We ran SevenNet-l3i5 (machine-learned potential) on EuRu2Si2 in I4/mmm, tetragonal and found that its shear modulus (Hill average) is 58.57 GPa, its Young's modulus (Hill average) is 151.6 GPa, its elastic constant C11 is 226.0 GPa, its elastic constant C12 is 97.16 GPa, its elastic constant C13 is 76.47 GPa and its elastic constant C33 is 170.6 GPa.
When SrMnZrN3 in P21/m, monoclinic is calculated with MACE-MPA-0 (machine-learned potential), the shear modulus (Hill average) is 46.43 GPa, the Young's modulus (Hill average) is 118.2 GPa, the Poisson's ratio (Hill average) is 0.274, the longitudinal speed of sound in a polycrystal is 5.396 km/s, the transverse speed of sound in a polycrystal is 3.013 km/s and the elastic Debye temperature is 405.6 K.
When Zr2RhNi6 in C2/m, monoclinic is calculated with SevenNet-l3i5 (machine-learned potential), the shear modulus (Hill average) is 60.30 GPa, the Young's modulus (Hill average) is 162.0 GPa, the Poisson's ratio (Hill average) is 0.344, the longitudinal speed of sound in a polycrystal is 5.409 km/s, the transverse speed of sound in a polycrystal is 2.640 km/s and the elastic Debye temperature is 369.9 K.
We ran DFT (r2SCAN) on Be3ZnTe3S in R3m, rhombohedral and found that its shear modulus (Hill average) is 40.73 GPa, its Young's modulus (Hill average) is 100.8 GPa, its energy of mixing from Be3ZnTe4 and Be3ZnS4 in the P-43m structure is 64.16 meV/atom, its Poisson's ratio (Hill average) is 0.237, its longitudinal speed of sound in a polycrystal is 4.943 km/s and its transverse speed of sound in a polycrystal is 2.900 km/s.
We ran SevenNet-0 (machine-learned potential) on RhCo2Ni in P3m1, trigonal and found that its shear modulus (Hill average) is 58.13 GPa, its Young's modulus (Hill average) is 160.3 GPa, its elastic constant C11 is 326.2 GPa, its elastic constant C12 is 214.0 GPa, its elastic constant C13 is 137.5 GPa and its elastic constant C33 is 350.9 GPa.
When Sb2SSe2 in Cm, monoclinic is calculated with r2SCAN+D3(BJ), the shear modulus (Hill average) is 21.74 GPa, the Young's modulus (Hill average) is 54.20 GPa and the Poisson's ratio (Hill average) is 0.247.
We ran PET-OMAD-S (machine-learned potential) on CdSn4Te5 in I4, tetragonal and found that its shear modulus (Hill average) is 20.21 GPa, its Young's modulus (Hill average) is 52.33 GPa, its elastic constant C11 is 92.46 GPa, its elastic constant C12 is 28.53 GPa, its elastic constant C13 is 7.93 GPa and its elastic constant C33 is 109.0 GPa.
We ran EAM (force field) on CoPt2Cu in R-3m and found that its shear modulus (Hill average) is 57.90 GPa, its Young's modulus (Hill average) is 159.1 GPa, its elastic constant C11 is 315.5 GPa, its elastic constant C12 is 177.9 GPa, its elastic constant C13 is 149.4 GPa and its elastic constant C33 is 312.3 GPa.
We ran PET-OMat-S (machine-learned potential) on Rh3Ni2Pt2 in Cmcm, orthorhombic and found that its shear modulus (Hill average) is 98.81 GPa, its Young's modulus (Hill average) is 258.0 GPa, its highest zone-centre vibration of the computed cell is 230.0 cm⁻¹, its energy of mixing from Rh3Ni4 and Rh3Pt4 in the I4/mmm structure is -34.66 meV/atom, its Poisson's ratio (Hill average) is 0.306 and its longitudinal speed of sound in a polycrystal is 4.995 km/s.
We ran MACE-MPA-0+D3(BJ) (machine-learned potential) on Na2ZnSnS4 in I-42m, tetragonal and found that its shear modulus (Hill average) is 6.01 GPa, its Young's modulus (Hill average) is 17.19 GPa, its elastic constant C11 is 43.84 GPa, its elastic constant C12 is 40.85 GPa, its elastic constant C13 is 32.81 GPa and its elastic constant C33 is 65.37 GPa.
We ran PET-OMAD-S (machine-learned potential) on Hf4GaSnN2 in P-6m2, hexagonal and found that its shear modulus (Hill average) is 76.89 GPa, its Young's modulus (Hill average) is 197.1 GPa, its elastic constant C11 is 240.2 GPa, its elastic constant C12 is 90.55 GPa, its elastic constant C13 is 115.5 GPa and its elastic constant C33 is 228.3 GPa.
We ran MACE-MPA-0 (machine-learned potential) on Be4ZnCd3S2Te6 in Fmm2 and found that its shear modulus (Hill average) is 20.43 GPa, its Young's modulus (Hill average) is 54.19 GPa, its highest zone-centre vibration of the computed cell is 507.8 cm⁻¹, its energy of mixing from Be2Cd2STe3 and Be2Zn2STe3 in the Pmm2 structure is 2.909 meV/atom, its Poisson's ratio (Hill average) is 0.326 and its longitudinal speed of sound in a polycrystal is 3.951 km/s.